Calculated properties

| compound | space group | case | method | remark | result |
|---|---|---|---|---|---|
| W | Pm-3n | Nb migration by the vacancy mechanism, on W's site, paired with a vacancy of W | optB86b-vdW on r2SCAN geometries | not checked against measurements | Em along [100] 2.98 eV; upper bound on the barrier to 3D long-range migration, Em 3.17 eV; energy of the highest solute–vacancy exchange transition state above the lowest-energy solute–vacancy pair 0.87 eV; Eb(solute–vacancy), with Eb > 0 for attraction 0.12 eV |
| SiHCl3* dissociation to SiHCl2* and Cl* on the Ni/Si-terminated NiSi(111) surface at a preadsorbed CH2CHCH2 coverage of 1.7 nm⁻² | - | slab cell with a surface area of 1.16 nm² | harmonic transition-state theory on optB88-vdW//rev-vdW-DF2 | the same calculation in rev-vdW-DF2 missed its lab check on clean surfaces' barriers; the saddle is mainly another motion than the bond's breaking | log10 kf(200 °C) in s⁻¹ 8.8; log10 kf(300 °C) in s⁻¹ 9.3; log10 kf(400 °C) in s⁻¹ 9.6; log10 of the reverse rate coefficient in s⁻¹ per surface site at 300 °C, for unit coverages of the reacting species -3.5 |
| uncovered (110) surface of TiO2 with the rutile structure | - | ordered monolayer of the carboxylic acid C13H23F3O2 (R-COOH → RCOO* + H*, R = 12,12,12-trifluorododecyl, H* on a surface anion), 2-molecule cell, 3.49 molecules/nm² | rev-vdW-DF2 | this kind of calculation missed its lab check; sensitive to the slab's thickness; such changes were mostly too negative | surface-dipole contribution to the work function change on coating (vacuum-level step, no band bending) -0.63 eV |
| Rh(111)/bcc Ta(110) CSL heterointerface containing Co | - | 1 solute per 0.75 nm², 6:5 surface unit cell match, twist angle 19.5°, Ta strain -0.4% and -2.4% | DFT (r2SCAN) | not checked against measurements; an idealized interface, with no sites tried inside the Ta; the host has moments that may be an artifact; the conductor would break within itself first | energy of segregation to the free tantalum fracture surface from substitutional solution in bulk rhodium (negative when exothermic) 0.04 eV |
| silanol-terminated SiO2 (α-cristobalite, (101) face) with 4.9 single ≡Si–OH sites per nm² | - | Si atom (in a molecule with no bond to the surface; bonded to N and 3 C) of intact adsorbed SiMe3(NH2), adsorbate coverage of 0.61 per nm² | r2SCAN ΔSCF on r2SCAN+rVV10 geometries | not checked against measurements | core-level Si 2p3/2 binding-energy shift (relative to Si bonded to N and 3 C in gaseous SiMe3(NH2)) 0.10 eV; initial-state part of the Si 2p3/2 shift (relative to Si bonded to N and 3 C in gaseous SiMe3(NH2)) 0.74 eV; final-state (screening) part of the Si 2p3/2 shift (relative to Si bonded to N and 3 C in gaseous SiMe3(NH2)) -0.64 eV |
| zinc-blende SiGe | F-43m | C on Si's site next to interstitial H, an ordered alloy, net spin 1 μB at charge 0 and 0 μB at charge -1, in a metastable form at charge -1 | DFT (r2SCAN) | the same atoms are lower as another defect; from an extrapolated curve; such barriers missed their lab check, and real ones can be far lower | classical hole trapping barrier from configuration-coordinate potential energy curves, defect charge -1 before capture 0.29 eV |
| amorphous InGaZnO4 with 6.9 OH per nm² | - | C atom (bonded to 3 H and N; C-N 1.48 Å; one of 2 alike) of intact adsorbed Hf(NEtMe)4, coverage 0.43 per nm² | HSE06 ΔSCF on r2SCAN+rVV10 geometries | its lab check passed, but had no case like this; one small patch, and a learned potential made the glass; the surface is metastable, as it has a lower form; at best metastable, as a reacted form is lower | C 1s binding energy (referenced to the vacuum level of the adsorbate-free surface, calibrated to one measured line) 290.54 eV |
| hydroxylated monoclinic HfO2(001) surface (7.6 bridging OH/nm²) | - | C atom (bonded to 3 H and N; one of 6 alike) of intact adsorbed HfCp(NMe2)3, adsorbate coverage of 0.95 per nm² | PBEsol ΔSCF on r2SCAN+rVV10 geometries | its lab check passed, but had no case like this; partly dissociated, with a bond stretched by over 18%; at best metastable, as a reacted form is lower | C 1s binding energy (referenced to the vacuum level of the adsorbate-free surface, calibrated to one measured line) 290.20 eV |
| c-silicon | - | silver at a substitutional site, charge +1, spin 1, about Cs symmetry, nucleus: Si with 4 Si at 2.34 to 2.38 Å, 6.09 Å from the atom with the most spin | DD-PBE0 on HSE06 geometries | the ground state is unsure | N↑ − N↓ in the atom's Voronoi cell 0.018 electrons |
| wurtzite GaN | P63mc | Sc on Ga's site next to interstitial N, charge 0, spin 1/2, about C1 symmetry, nucleus: Ga with 4 N at 1.91 to 1.95 Å, 2.54 Å from the atom with the most spin | r2SCAN on HSE06 geometries | the isotropic part lacks core polarization; in a test radical the isotropic part was over 25% off the all-electron value | Fermi contact term for ⁶⁹Ga 189 MHz; dipolar hyperfine coupling T(⁶⁹Ga) (A∥ = A_iso + 2T) 18.5 MHz |
| β-gallium oxide | C2/m | gallium-site cadmium, 6-fold O-coordinated Ga site, mean distance 2.00 Å, total magnetic moment 1 μB for q = 0 and 0 μB for q = -1 | DFT (r2SCAN) | such barriers missed their lab check, and real ones can be far lower | electron capture barrier Eb (classical, CCD, initial charge state q = 0) 1.32 eV |
| 3C-gallium phosphide | - | oxygen–oxygen defect pair (O_{P}–O_{P}), charge +2, C2v symmetry, local vibrational mode: the highest of 6 found about its light atoms, shared by the defect's O and O | PBEsol at r2SCAN's lattice | - | vibrational wavenumber in the harmonic approximation using a cell with 64 sites and a single k point 439 cm⁻¹ |